{"compound": "Ga2InN2As", "space_group": "P3m1", "method": "r²SCAN", "formation energy [eV per atom]": -0.19}
{"compound": "Ta4WC2N3", "space_group": "Cm", "method": "r²SCAN", "density of states within about 0.4 eV of the Fermi level [states/eV per atom]": 0.319}
{"compound": "BaMnCoP2", "space_group": "I-4m2", "system": "(100) surface, 5.7 Å film", "method": "PBEsol+DMFT", "calculated band gap [eV]": 0.00}
{"compound": "Cd3MgSTe3", "space_group": "P3m1", "method": "LDA", "hole mass (harmonic mean over directions) [m_e]": 0.192}
{"compound": "In4Au3Sb2", "space_group": "P3m1", "system": "Ni(Au) center (next to 7 In and 1 Sb), 1/12 substitution", "method": "HSE", "substitution energy [eV]": -0.03}
{"compound": "1T-TiS2", "space_group": "P-3m1", "system": "Pt substituting for Ti, 1 in 9", "method": "r²SCAN", "remark": "doubtful: it includes the strain energy of another functional's geometry", "substitution energy [eV]": 3.71}
{"compound": "Ca2BN2F", "space_group": "Pnma", "system": "(001) surface, 14.9 Å film", "method": "r2SCAN+D4", "surface energy [J/m²]": 1.03}
{"compound": "AgTiZr", "system": "(101)-oriented slab, about 10 Å thick, with gold in place of the outermost silver", "method": "r²SCAN", "magnetic moment [μB per atom]": 0.15}
{"compound": "Ir8Mn", "space_group": "I4/mmm", "system": "Ru(Ir) center (next to 10 Ir and 2 Mn), 1/24 substitution", "method": "optPBE-vdW", "remark": "doubtful: it includes the strain energy of another functional's geometry", "substitution energy [eV]": -0.02}
{"compound": "Al2Ga4PSb5", "space_group": "R3", "method": "PET-OMat-S (machine-learned potential)", "volume [Å³ per atom]": 28.5}
{"compound": "Co4ScSb2", "space_group": "P42/mnm", "system": "(100) facet, d_slab = 10.9 Å", "method": "BEEF-vdW", "density of states within about 0.2 eV of the Fermi level [states/eV per atom]": 1.116, "spin polarisation near the Fermi level [%]": -63.41, "largest spin moment on one atom [μB]": 1.808}
{"compound": "Cd3Mg2Se2Te3", "space_group": "Cm", "method": "HSE", "calculated widest gap near the Fermi level [eV]": 1.901, "calculated gap between filled and empty levels [eV]": 1.901}
{"compound": "NiPdCo2", "space_group": "P-6m2", "system": "(11-20) facet, d_slab = 6.4 Å", "method": "HSE", "density of states within about 0.2 eV of the Fermi level [states/eV per atom]": 0.225, "spin polarisation near the Fermi level [%]": 6.84, "largest spin moment on one atom [μB]": 2.267}
{"compound": "Zn2Ba4AsP3", "space_group": "P1", "method": "r²SCAN", "remark": "doubtful: it includes the strain energy of another functional's geometry", "formation energy [eV per atom]": -1.08}
{"compound": "Ga3AlNi4Ca2", "space_group": "C222", "method": "GGA-PBEsol", "calculated band gap [eV]": 0.00}
{"compound": "AgCr2S4", "space_group": "C2/m", "method": "HSE", "remark": "doubtful: it includes the strain energy of another functional's geometry", "formation energy [eV per atom]": -0.70}